First-principles data

| Formula | Space group | Case | Method | Remark | Result |
|---|---|---|---|---|---|
| rhombohedral lanthanum aluminium oxide | R-3c | F_O-N_O, most stable geometry for each charge state | HSE06 | rough, as the host's stress is far from linear; it may have changed its form; not checked against measurements | formation enthalpy change of the defect in charge state 0 with -2% equibiaxial strain in the (001) plane 127 meV |
| beta-gallium sesquioxide | C2/m | Ca_Ga-F_O, most stable geometry for each charge state | HSE06 | the supercell may bias an open shell's anisotropy; it may have changed its form; not checked against measurements | strain-induced shift in formation energy under -2% in-plane biaxial strain on (001), q = +1, E_F = E_VBM 445 meV |